Simulation summary

We ran r2SCAN+rVV10 on tetragonal (P42/nmc) HfO2 with Mg on 3.12% of the cation sites and compensating vacancies on 1.56% of the O sites (clamped to the polar phase's (111) plane at -3% biaxial strain, in its own lowest orientation, one quasi-random Hf31MgO63 cell) (remark: the tetragonal cell is distorted, and is tetragonal only on average) and found that its effective coordination number of Mg is 4.7, its average bond length of Mg is 2.051 angstrom, its effective coordination number of Hf is 6.4, its average bond length of Hf is 2.117 angstrom, its effective coordination number of O is 3.3 and its average bond length of O is 2.119 angstrom.